DFT results

Crystal & Case & Functional & Remark & Result \\
\hline
SiH3CH3* → SiH2CH3* + H* elementary reaction on Si-terminated MnP-type RhSi ((011) facet, axes b < a < c) with an Cl precoverage of 8.8 per nm² & cell cross-section 1.58 nm^2 & rev-vdW-DF2 & - & Si-H distance in the transition state (breaking bond) 1.82 Å; magnitude of the transition state's imaginary frequency (rigid slab) 416 cm-1; net Bader charge on the adsorbate in the transition state 0.40 e \\
the reaction SiH2Br* → SiHBr* + H* on Si-terminated Mo5Si3(110) & - & rev-vdW-DF2 & - & Si-H distance in the transition state (breaking bond) 2.77 Å; magnitude of the transition state's imaginary frequency (rigid slab) 627 cm-1; net Bader charge on the adsorbate in the transition state -0.75 e; zero-point correction to the forward barrier -0.07 eV \\
decomposition of SiH2I2* to SiHI2* + H* over silicon-terminated CoSi2(111) with preadsorbed chlorine (9.0 atoms/nm²) & cell cross-section 1.12 nm^2 & rev-vdW-DF2 & the surface itself rearranges; the layer rearranges into a higher form than its reference, and a lower one may exist; may include a further rebuilding of the surface & Si-H distance in the transition state (breaking bond) 2.11 Å; magnitude of the transition state's imaginary frequency (rigid slab) 1005 cm-1; net Bader charge on the adsorbate in the transition state -0.19 e; zero-point correction to the forward barrier -0.11 eV \\